Computed values

formula & space group & functional & remark & result & experiment \\
\hline
AlTa$_2$C MAX phase & - & DFT (r2SCAN) & the same as without the splitting, since it is a metal in r²SCAN & highest zone-center phonon frequency with LO-TO splitting 667 1/cm & - \\
geikielite (TiMgO$_3$) & - & r2SCAN+rVV10 & - & highest zone-center phonon frequency with LO-TO splitting 820 1/cm & - \\
zinc-blende BP & - & DFT (r2SCAN) & - & highest zone-center phonon frequency with LO-TO splitting 823 1/cm; wavenumber of the LO mode at the zone centre 823 1/cm & zone-centre LO phonon 25 THz \\
perovskite KCoF3 & Pm-3m & PBEsol+U, on the crystal relaxed again in that & - & highest zone-center phonon frequency with LO-TO splitting 522 1/cm & - \\
NiWO4 & P2/c & DFT (r2SCAN) & with HSE06's ε∞ & highest zone-center phonon frequency with LO-TO splitting 897 1/cm & - \\
perovskite KCuF3 & I4/mcm & BLYP & - & highest zone-center phonon frequency with LO-TO splitting 475 1/cm & - \\
delafossite CuFeO2 & R-3m & PBE+U & - & highest zone-center phonon frequency with LO-TO splitting 639 1/cm & - \\
spinel Cr$_2$HgS$_4$ & - & PBE+D3 & D3 may have made this false; the same as without the splitting, since it is a metal in PBE+D3 & highest zone-center phonon frequency with LO-TO splitting 380 1/cm & - \\
cubic Co$_3$O$_4$ & - & DFT (PBE) & - & highest zone-center phonon frequency with LO-TO splitting 619 1/cm & - \\
xenotime YPO$_4$ & - & DFT (r2SCAN) & - & highest zone-center phonon frequency with LO-TO splitting 1184 1/cm & - \\
anatase TiO2 & I41/amd & r2SCAN, harmonic & - & highest zone-center phonon frequency with LO-TO splitting 860 1/cm & - \\
Mn$_2$ZnO$_4$ & I4$_1$/amd & r2SCAN+U & with HSE06's ε∞ & highest zone-center phonon frequency with LO-TO splitting 727 1/cm & - \\
orthorhombic FeYO$_3$ & Pnma & PBEsol, harmonic, on the crystal relaxed again in that & - & highest zone-center phonon frequency with LO-TO splitting 558 1/cm & - \\
FePS$_3$ & C2/m & DFT-LDA & the same as without the splitting, since it is a metal in LDA & highest zone-center phonon frequency with LO-TO splitting 476 1/cm & - \\
palmierite-type V$_2$Ba$_3$O$_8$ & - & DFT (PBE) & - & highest zone-center phonon frequency with LO-TO splitting 902 1/cm & - \\
VNdO$_4$ & I4$_1$/amd & B3LYP & - & highest zone-center phonon frequency with LO-TO splitting 953 1/cm & - \\
Ru$_2$USi$_2$ & I4/mmm & DFT (PBEsol) & the same as without the splitting, since it is a metal in PBEsol & highest zone-center phonon frequency with LO-TO splitting 465 1/cm & - \\
rock-salt NaF & - & HSE06+D3 & - & highest zone-center phonon frequency with LO-TO splitting 436 1/cm; wavenumber of the LO mode at the zone centre 436 1/cm & zone-centre LO phonon 427 cm⁻¹ (rock-salt, far-IR reflectance) \\
double perovskite Ba2MgWO6 & Fm-3m & PBE0 & - & highest zone-center phonon frequency with LO-TO splitting 833 1/cm & - \\
YAG (Al$_5$Y$_3$O$_{12}$) & Ia-3d & HSE06+D3 & - & highest zone-center phonon frequency with LO-TO splitting 892 1/cm & - \\
rutile MnF$_2$ & P4$_2$/mnm & B3LYP & - & highest zone-center phonon frequency with LO-TO splitting 476 1/cm & - \\
rock-salt NaCl & Fm-3m & r2SCAN+D3 & - & highest zone-center phonon frequency with LO-TO splitting 270 1/cm; wavenumber of the LO mode at the zone centre 270 1/cm & zone-centre LO phonon 33 meV, or 266 cm⁻¹ \\
CrSc$_3$O$_6$ & R-3 & r2SCAN+D4 & with HSE06's ε∞ & highest zone-center phonon frequency with LO-TO splitting 762 1/cm & - \\
rock-salt RbF & - & DFT-LDA & - & highest zone-center phonon frequency with LO-TO splitting 286 1/cm; wavenumber of the LO mode at the zone centre 286 1/cm & zone-centre LO phonon 286 cm⁻¹ (NaCl structure, 80 K, inelastic neutron scattering) \\
AlB2-type MgB$_2$ & - & LAK & the same as without the splitting, since it is a metal in LAK & highest zone-center phonon frequency with LO-TO splitting 720 1/cm & - \\
wurtzite CdSe & P63mc & BLYP & - & highest zone-center phonon frequency with LO-TO splitting 178 1/cm & zone-centre LO phonon 213 cm⁻¹ (wurtzite, A1, Raman) \\
B1 KCl & - & revPBE & - & highest zone-center phonon frequency with LO-TO splitting 184 1/cm; wavenumber of the LO mode at the zone centre 184 1/cm & zone-centre LO phonon 214 cm⁻¹ (infrared reflectivity oscillator fit) \\
PbF$_2$ & Fm-3m & HSEsol & - & highest zone-center phonon frequency with LO-TO splitting 334 1/cm; wavenumber of the LO mode at the zone centre 334 1/cm & zone-centre LO phonon 337 cm⁻¹ (β) \\
HoPO$_4$ & I4$_1$/amd & DFT (PBEsol) & - & highest zone-center phonon frequency with LO-TO splitting 1164 1/cm & - \\
WOCl$_4$ & I4 & r2SCAN+rVV10, harmonic & - & highest zone-center phonon frequency with LO-TO splitting 918 1/cm & - \\
ZnTe & F-43m & DFT-LDA & - & highest zone-center phonon frequency with LO-TO splitting 210 1/cm; wavenumber of the LO mode at the zone centre 210 1/cm & zone-centre LO phonon 208 cm⁻¹ (zincblende) \\
hcp Mg & P63/mmc & PET-OMat, harmonic, on a structure that the potential relaxed and DFT didn't & the same as without the splitting, since it has no polar mode & highest zone-center phonon frequency with LO-TO splitting 246 1/cm & - \\